formula  symmetry  system  method  remark  reduction of the lattice thermal conductivity at 300 K [%]  added thermal resistivity at 300 K [m K/kW]
InAs  -  aluminum interstitial (Alᵢ), defects of charge +3 at 1 × 10²⁰ cm⁻³, no scattering by free electrons or holes  r2SCAN + T-matrix and Boltzmann transport  this method missed its lab check on dopants that give free carriers; the defect's scattering is probably a little low; the host's gap nearly or wholly closes in this functional  44  33
ZnSe  -  gallium substituting for zinc (GaZn), defects of charge +1 at 1 × 10²⁰ cm⁻³, no scattering by free electrons or holes  r2SCAN + T-matrix and Boltzmann transport  this method missed its lab check on dopants that give free carriers; the defect's scattering is probably a little low  6.3  3.7
argutite (GeO₂)  -  aluminum interstitial (Alᵢ), q = +3, defect density 1×10²⁰ cm⁻³, without phonon-carrier scattering, orientational average  PBEsol (partly with r2SCAN force constants) + T-matrix and Boltzmann transport  the same calculation in r2SCAN missed its lab check on dopants that give free carriers; the defect's scattering is probably a little low  39  14
monoclinic HfO2  P21/c  Cu on Hf's site, charge -2, 1 unpaired electron, Cu relaxed off the site, no free-carrier scattering, 1e20 defects/cm³, averaged over directions  r2SCAN + T-matrix and Boltzmann transport  this method missed its lab check on dopants that give free carriers; the defect's scattering is probably a little low; leaves out scattering by the defect's spin or reorientation; the host's anharmonic force constants fit less well than usual  21  21
zinc-blende GeSi  F-43m  interstitial Pt, ordered model, neutral, 1e20 defects/cm³  r2SCAN + T-matrix and Boltzmann transport  this method missed its lab check; may not be converged in the phonon mesh; the real, disordered material conducts heat much less well; rough, as an atom is too loosely held to be harmonic  78  28
InN  -  carbon substituting for indium (CIn), charge state +1, off-center C, free-carrier scattering neglected, defect concentration 1×10²⁰ cm⁻³, directionally averaged  HSE06 (partly with r2SCAN force constants) + T-matrix and Boltzmann transport  the same calculation in r2SCAN missed its lab check on dopants that give free carriers; the defect's scattering is probably a little low; from a small supercell, whose images affect the defect strongly; rough, as an atom is too loosely held to be harmonic  84  40